PBEsol on HSE06 geometries run on diamond (C), (O(C)–B(C)) defect complex, charge 0, spin 1/2, about Cs symmetry, nucleus: C with 4 C at 1.53 to 1.55 Å, 2.33 Å from the atom with the most spin finished: isotropic ¹³C hyperfine coupling constant = 35.1 MHz, ¹³C anisotropic hyperfine parameter b (A∥ = a + 2b) = 4.10 MHz, net unpaired spin inside the atomic Voronoi polyhedron = 0.036 electrons
r2SCAN on HSE06 geometries run on 3C-SiC, (Vac(Si)–N(C)) defect complex, 3C polytype, charge -1, spin 1, about C3v symmetry, nucleus: C with 3 Si at 1.82 to 1.83 Å, with the most spin, mean of 3 alike (remark: in a test radical the isotropic part was over 25% off the all-electron value) finished: isotropic ¹³C hyperfine coupling constant = 83.2 MHz, ¹³C anisotropic hyperfine parameter b (A∥ = a + 2b) = 23.9 MHz